Pt-Ni compound Pt4Ni5 (I4/mmm) by GGA-PBEsol => calculated energy band gap 0.00 eV
B2 CoSi, FM by GGA-PBEsol => magnetic moment per atom 0.26 μ_B/atom
Cd2SnSTeSe (Cmcm) by GGA-PBEsol => volume 24.3 Å^3/atom
H2CoO2, isolated sheet, ↑↑ spin arrangement by HSE => largest on-site spin moment 2.715 μB
cubic ZnO2, -3% uniaxial strain parallel to [111] by DFT-LDA => calculated E_g (direct) 2.521 eV
Fe-Co-Al compound Fe3CoAl4 (P4/mmm) by MACE-MPA-0 (machine-learned potential) => volume 11.6 Å^3/atom
Ta-Ag compound Ta5Ag3 (Cmm2) by PET-MAD-S 1.6 (machine-learned potential) => VRH shear modulus G 38.68 GPa, Young's modulus (Voigt–Reuss–Hill average) 106.4 GPa, ν_H 0.376, longitudinal wave velocity of the polycrystalline aggregate 3.677 km/s, transverse wave speed c_T in a polycrystalline solid 1.639 km/s, Debye temperature derived from elastic moduli 211.2 K
ordered Si2.5Sn1.5C (Cm), +2% uniaxial strain parallel to [010] by SevenNet-0 (machine-learned potential) => volume 20.3 Å^3/atom
Ti6CoS2 (titanium cobalt sulfide) (P-62m) by HSE (remark: doubtful: it includes the strain energy of another functional's geometry) => formation energy -0.79 eV atom⁻¹
FeCo3 (P4/mmm), on the lattice of FeRu3 by GGA-PBEsol => magnetic moment per atom 1.09 μ_B/atom
Ba3ZnSe4 (R-3c), +1.6% uniaxial strain along [0001] by GGA-PBEsol => optical absorption threshold at 10 per micron 2.854 eV, reflectance at 589 nm 23.92 %, real part of the complex refractive index at 589 nm 2.913, imaginary refractive index (589 nm) 0.061, real part of the complex refractive index at 193 nm 1.542, imaginary refractive index (193 nm) 2.127
TiFe2Ga (P4/mmm) by GGA-PBEsol => lowest zone-center optical phonon frequency (negative if imaginary) 172.9 cm^-1
La-Y-Bi compound LaY5Bi6 (C2/m), uniaxial strain ∥ [100]: -2.4%, transverse dimensions constant by r²SCAN => mean nearest-neighbour distance 3.128 Å, shortest center-to-vertex distance in the Y coordination polyhedron 3.081 Å, longest Y bond length in the first coordination shell 3.177 Å
CaCu4SbAs (Cmmm), pressure: 6 GPa by r²SCAN => unit-cell parameter a 10.42 Å, lattice parameter b 10.72 Å, unit-cell edge length c 3.983 Å, mass per unit volume 7.333 g/cm³, mean nearest-neighbour distance 2.534 Å, shortest center-to-vertex distance in the Cu coordination polyhedron 2.409 Å
SnHgZnTe3 (tin mercury zinc telluride) (I4mm), pressure: 1 GPa by SevenNet-0 (machine-learned potential) => volume 28.1 Å^3/atom
FeCoPtNi (Pmmm) by EAM (force field) => VRH shear modulus G 51.72 GPa, Young's modulus (Voigt–Reuss–Hill average) 142.0 GPa, ν_H 0.372, longitudinal wave velocity of the polycrystalline aggregate 4.416 km/s, transverse wave speed c_T in a polycrystalline solid 1.991 km/s, Debye temperature derived from elastic moduli 294.2 K
CsRbMgH4 (Cmcm) by GGA-PBEsol => direction-averaged hole mass m_h (harmonic mean) 1.126 m0, VRH shear modulus G 13.59 GPa, Young's modulus (Voigt–Reuss–Hill average) 32.89 GPa, ν_H 0.210, longitudinal wave velocity of the polycrystalline aggregate 3.369 km/s
C5BCl2MnO5 (Fdd2), pressure: 3 GPa by r²SCAN+D3(BJ) => m_e* 1.95 m0
RbKHgTe (F-43m) by HSE => volume 39.1 Å^3/atom
Ga2TiO5 (Cmcm) by GGA-PBEsol => median photon energy hν for optical transitions 6.907 eV, direction-averaged hole mass m_h (harmonic mean) 1.300 m0
MgZn2SSe2 (P3m1) by PET-OMat-S (machine-learned potential) => volume 19.1 Å^3/atom
Co2AuAl4 (Imm2) by GGA-PBEsol => Debye temperature derived from elastic moduli 356.6 K
Ca4N2Se (Cmcm), pressure: 15 GPa by HSE => volume 16.9 Å^3/atom
Cr3WTi2C6 (chromium tungsten titanium carbide) (C2/m), -1.5% uniaxial strain parallel to [010] by BEEF-vdW => density of states within about 0.4 eV of the Fermi energy 0.579 states/eV per atom, spin polarization near the Fermi level 38.42 %, largest on-site spin moment 1.699 μB, strain energy E_s 2.368 meV/atom, uniaxial stress (tension positive) -4.951 GPa
Cu-Zn-Bi compound CuZnBi (Cmcm) by vdW-DF2 => density of states within about 0.2 eV of the Fermi energy 0.273 states/eV per atom
Mg-Pt-Au compound MgPtAu6 (I4/mmm) by r²SCAN+rVV10 => calculated energy band gap 0.00 eV
Cr5AlSi4 (chromium aluminum silicide) (P4/mmm) by GGA-PBEsol => magnetic moment per atom 0.62 μ_B/atom
ordered Ba0.25Sr0.25Ca0.5ZnGe (C2/m), cell parameters taken from BaSrCa2Zn4Sn4 by DFT-LDA (remark: doubtful: it relaxed to a cell whose proportions differ from the given one's by over 8%) => density of states within about 0.4 eV of the Fermi energy 0.247 states/eV per atom
YCuSTe (R-3m) by r²SCAN+rVV10 => volume 24.3 Å^3/atom
In6N5As (P31m) by BEEF-vdW => volume 18.1 Å^3/atom
Pd-Au-Pb compound Pd12AuPb3 (P4/mmm) by GGA-PBEsol => volume 16.1 Å^3/atom
Na5HF4 (C2/m), biaxially strained by +0.5% in the (010) plane by HSE => calculated E_g (direct) 6.718 eV, strain energy E_s 0.097 meV/atom, ⟨σ_∥⟩ (tension positive) 0.459 GPa